wurtzite AlN with Sc on 16.7% of the cation sites ((0001) film at +2% biaxial strain, one quasi-random Al40Sc8N48 cell, single domain) was studied in LDA (remark: not checked against measurements), where its piezoelectric constant d33,f of a clamped film (along its normal) equals 13.48 pm/V.

o-Hf0.5Zr0.5O2 (Pca2₁, polar) (Hf16Zr16O64 SQS (one configuration), (101) film, in-plane strain 0% biaxial, single domain, long axis labelled 1, polarization axis labelled 3 with its sense taken from the fluorite parent) was studied in r2SCAN+rVV10 (remark: not checked against measurements), where its piezoelectric constant d33,f of a clamped film (along its normal) equals -3.71 pm/V.

Within r2SCAN+rVV10, polar o-ZrO2 co-doped on the cation sublattice with Al (6.25%) and Ta (6.25%) (Zr28Al2Ta2O64 SQS (one configuration), (001) film, in-plane strain 0% biaxial, single domain, long axis labelled 1, polarization axis labelled 3 with its sense taken from the fluorite parent) (remark: not checked against measurements) is found to have a piezoelectric constant d33,f of a clamped film (along its normal) of -4.76 pm/V.

Within GGA-PBEsol, polar orthorhombic (Pca21) HfO2 with Y on 6.25% of the cation sites and compensating vacancies on 1.56% of the O sites (Hf30Y2O63 SQS (one configuration), (001) film, in-plane strain -1% biaxial, single domain, long axis labelled 1, polarization axis labelled 3 with its sense taken from the fluorite parent) (remark: not checked against measurements) is found to have a piezoelectric constant d33,f of a clamped film (along its normal) of -2.56 pm/V.

Within LDA, (Zn, Ti)-codoped w-GaN with Zn on 8.33% and Ti on 8.33% of cation sites ((0001) film, ε_xx = ε_yy = 0%, single SQS cell (Ga40Zn4Ti4N48), single ferroelectric domain) (remark: the same calculation in r2SCAN+rVV10 missed its lab check) is found to have a piezoelectric constant d33,f of a clamped film (along its normal) of 2.62 pm/V.

Within LDA, polar orthorhombic (Pca21) ZrO2 with In on 6.25% of the cation sites and compensating vacancies on 1.56% of the O sites (Zr30In2O63 SQS (one configuration), (001) film, in-plane strain 0% biaxial, single domain, long axis labelled 1, polarization axis labelled 3 with its sense taken from the fluorite parent) (remark: not checked against measurements) is found to have a piezoelectric constant d33,f of a clamped film (along its normal) of -3.93 pm/V.

Within r2SCAN+rVV10, polar orthorhombic (Pca21) Hf0.5Zr0.5O2 with Ca on 3.12% of the cation sites and compensating vacancies on 1.56% of the O sites ((001) film at -3% biaxial strain, one quasi-random Zr16Hf15CaO63 cell, single domain, axis 1 the long one and 3 along the polarization as counted from fluorite) (remark: not checked against measurements; functionals disagree widely) is found to have a piezoelectric constant d33,f of a clamped film (along its normal) of -1.17 pm/V.

(Mg, Hf)-codoped w-AlN with Mg on 16.7% and Hf on 16.7% of cation sites ((0001) film, ε_xx = ε_yy = 0%, single SQS cell (Al32Mg8Hf8N48), single ferroelectric domain) was studied in r²SCAN (remark: the same calculation in r2SCAN+rVV10 missed its lab check), where its piezoelectric constant d33,f of a clamped film (along its normal) equals 9.75 pm/V.

Sc-substituted wurtzite GaN (41.7% cation-site substitution) ((0001) film, ε_xx = ε_yy = +2%, single SQS cell (Ga28Sc20N48), single ferroelectric domain) was studied in LDA (remark: the same calculation in r2SCAN+rVV10 missed its lab check), where its piezoelectric constant d33,f of a clamped film (along its normal) equals 21.36 pm/V.

polar orthorhombic (Pca21) ZrO2 with Gd on 6.25% of the cation sites and compensating vacancies on 1.56% of the O sites ((001) film at +3% biaxial strain, one quasi-random Zr30Gd2O63 cell, single domain, axis 1 the long one and 3 along the polarization as counted from fluorite) was studied in r2SCAN+rVV10 (remark: not checked against measurements), where its piezoelectric constant d33,f of a clamped film (along its normal) equals -6.81 pm/V.

Within r²SCAN, polar orthorhombic (Pca21) Hf0.5Zr0.5O2 with Y on 12.5% of the cation sites and compensating vacancies on 3.12% of the O sites (Hf14Zr14Y4O62 SQS (one configuration), (111) film, in-plane strain +2% biaxial, single domain, long axis labelled 1, polarization axis labelled 3 with its sense taken from the fluorite parent) (remark: not checked against measurements; the polar phase is strongly distorted) is found to have a piezoelectric constant d33,f of a clamped film (along its normal) of 6.08 pm/V.

wurtzite GaN with Mg on 8.33% of the cation sites and Ti on 8.33% of the cation sites ((0001) film at -2% biaxial strain, one quasi-random Ga40Mg4Ti4N48 cell, single domain) was studied in r²SCAN (remark: the same calculation in r2SCAN+rVV10 missed its lab check), where its piezoelectric constant d33,f of a clamped film (along its normal) equals 1.57 pm/V.

o-ZrO2 (Pca2₁, polar) (monodomain (001) film at a biaxial strain of -2%, Voigt axes set with 1 on the long axis and 3 on the polarization vector counted from the fluorite structure) was studied in r2SCAN+rVV10 (remark: not checked against measurements), where its piezoelectric constant d33,f of a clamped film (along its normal) equals -2.43 pm/V.

Within GGA-PBEsol, polar orthorhombic (Pca21) HfO2 with La on 6.25% of the cation sites and compensating vacancies on 1.56% of the O sites (Hf30La2O63 SQS (one configuration), (111) film, in-plane strain +2% biaxial, single domain, long axis labelled 1, polarization axis labelled 3 with its sense taken from the fluorite parent) (remark: not checked against measurements) is found to have a piezoelectric constant d33,f of a clamped film (along its normal) of -1.15 pm/V.

polar orthorhombic (Pca21) ZrO2 with Ga on 6.25% of the cation sites and compensating vacancies on 1.56% of the O sites (Zr30Ga2O63 SQS (one configuration), (001) film, in-plane strain +3% biaxial, single domain, long axis labelled 1, polarization axis labelled 3 with its sense taken from the fluorite parent) was studied in r2SCAN+rVV10 (remark: not checked against measurements; the polar phase is strongly distorted), where its piezoelectric constant d33,f of a clamped film (along its normal) equals -6.59 pm/V.

Within r2SCAN+rVV10, Y-substituted wurtzite Al0.75Sc0.25N (8.33% cation-site substitution) ((0001) film, ε_xx = ε_yy = +2%, single SQS cell (Al32Sc12Y4N48), single ferroelectric domain) (remark: this method missed its lab check) is found to have a piezoelectric constant d33,f of a clamped film (along its normal) of 15.49 pm/V.

Within r²SCAN, polar orthorhombic (Pca21) Hf0.5Zr0.5O2 with Sr on 6.25% of the cation sites and compensating vacancies on 3.12% of the O sites ((111) film at 0% biaxial strain, one quasi-random Hf15Zr15Sr2O62 cell, single domain, axis 1 the long one and 3 along the polarization as counted from fluorite) (remark: not checked against measurements) is found to have a piezoelectric constant d33,f of a clamped film (along its normal) of -4.15 pm/V.

Within LDA, polar orthorhombic (Pca21) Hf0.5Zr0.5O2 with Ce on 6.25% of the cation sites ((111) film at +2% biaxial strain, one quasi-random Hf15Zr15Ce2O64 cell, single domain, axis 1 the long one and 3 along the polarization as counted from fluorite) (remark: not checked against measurements) is found to have a piezoelectric constant d33,f of a clamped film (along its normal) of -0.97 pm/V.

Within LDA, polar orthorhombic (Pca21) ZrO2 with Sc on 6.25% of the cation sites and compensating vacancies on 1.56% of the O sites (Zr30Sc2O63 SQS (one configuration), (111) film, in-plane strain +1% biaxial, single domain, long axis labelled 1, polarization axis labelled 3 with its sense taken from the fluorite parent) (remark: not checked against measurements) is found to have a piezoelectric constant d33,f of a clamped film (along its normal) of -0.01 pm/V.

Within r2SCAN+rVV10, Y-substituted wurtzite Al0.67Sc0.33N (16.7% cation-site substitution) ((0001) film, ε_xx = ε_yy = -1%, single SQS cell (Al24Sc16Y8N48), single ferroelectric domain) (remark: this method missed its lab check) is found to have a piezoelectric constant d33,f of a clamped film (along its normal) of 14.39 pm/V.

Within r²SCAN, Gd-substituted wurtzite GaN (8.33% cation-site substitution) ((0001) film, ε_xx = ε_yy = -2%, single SQS cell (Ga44Gd4N48), single ferroelectric domain) (remark: the same calculation in r2SCAN+rVV10 missed its lab check) is found to have a piezoelectric constant d33,f of a clamped film (along its normal) of 1.74 pm/V.

Lu-substituted wurtzite AlN (33.3% cation-site substitution) ((0001) film, ε_xx = ε_yy = -3%, single SQS cell (Al32Lu16N48), single ferroelectric domain) was studied in LDA (remark: the same calculation in r2SCAN+rVV10 missed its lab check), where its piezoelectric constant d33,f of a clamped film (along its normal) equals 4.96 pm/V.

Within GGA-PBEsol, polar orthorhombic (Pca21) ZrO2 with uncompensated vacancies on 1.56% of the O sites ((001) film at 0% biaxial strain, Zr32O63 cell, single domain, axis 1 the long one and 3 along the polarization as counted from fluorite) (remark: not checked against measurements) is found to have a piezoelectric constant d33,f of a clamped film (along its normal) of -5.06 pm/V.

Within LDA, (Mg, Ti)-codoped w-AlN with Mg on 16.7% and Ti on 16.7% of cation sites ((0001) film, ε_xx = ε_yy = 0%, single SQS cell (Al32Mg8Ti8N48), single ferroelectric domain) (remark: the same calculation in r2SCAN+rVV10 missed its lab check) is found to have a piezoelectric constant d33,f of a clamped film (along its normal) of 8.75 pm/V.